First-principles data

Formula, Space group, System, Theory, Lattice strain perpendicular to the (0001) planes [%]
AgCuAl3, P3m1, -2.4% biaxial strain in the (0001) plane, PBEsol, 2.045
trigonal GeSi₃, #156, +3% isotropic strain within the (0001) plane, PBE, -0.803
rhombohedral Al₅P₃As₂, #160, +1.5% isotropic strain within the (0001) plane, PBEsol, -0.807
trigonal SiC₂, #164, +1% isotropic strain within the (0001) plane, PBEsol, -0.243
trigonal WSiC₂, #156, -2.4% isotropic strain within the (0001) plane, PBEsol, 1.276
hexagonal hafnium nitride (HfN), #194, +0.5% isotropic strain within the (0001) plane, PBEsol, -0.221
rhombohedral zirconium aluminum carbide (Zr₅Al₂C₃), #166, +1% isotropic strain within the (0001) plane, PBEsol, -0.564
wurtzite BeTe, #186, -1.5% isotropic strain within the (0001) plane, PBEsol, 0.515
rhombohedral scandium indium gallium oxide (ScInGa₂O₆), #146, +1.5% isotropic strain within the (0001) plane, r²SCAN, -1.310
hexagonal MoSiC₂, #186, -1% isotropic strain within the (0001) plane, PBE, 0.527
trigonal tin silicide (SnSi₅), #156, -1% isotropic strain within the (0001) plane, PBE, 0.431
Zr₂InC MAX phase, #194, +3% isotropic strain within the (0001) plane, r²SCAN, -1.547
rhombohedral cadmium manganese sulfide (CdMn₄S₅), #166, +0.75% isotropic strain within the (0001) plane, PBEsol, -0.675
rhombohedral strontium zirconium nitride (SrZrN₂), #166, -1.6% isotropic strain within the (0001) plane, LDA, 0.737
27R-SiC, -, +1.2% isotropic strain within the (0001) plane, PBEsol, -0.245
rhombohedral scandium indium aluminum nitride (Sc₂In₂AlN₅), #160, +0.8% isotropic strain within the (0001) plane, PBEsol, -0.383
trigonal magnesium zinc oxide (MgZn₄O₅), #156, -0.5% isotropic strain within the (0001) plane, PBEsol, 0.548
rhombohedral Sb₂Se₂Te, #160, +3% isotropic strain within the (0001) plane, PBE+D3(BJ), -3.269
rhombohedral intermetallic MnFeCo₃Ni₃, #166, -0.8% isotropic strain within the (0001) plane, PBEsol, 0.324
rhombohedral magnesium cadmium zinc oxide (Mg₂CdZn₅O₈), #160, +1.5% isotropic strain within the (0001) plane, PBE, -1.090
rhombohedral Ga₄AlP₂As₃, #160, -1% isotropic strain within the (0001) plane, LDA, 0.490
rhombohedral aluminum gallium oxide (AlGa₃O₆), #146, -1% isotropic strain within the (0001) plane, PBE, 0.655
hexagonal hafnium tungsten nitride (HfWN₂), #174, -2.25% isotropic strain within the (0001) plane, PBE, 1.194
rhombohedral lithium iron nickel oxide (Li₄Fe₃NiO₈), #166, -3.6% isotropic strain within the (0001) plane, PBEsol, 2.620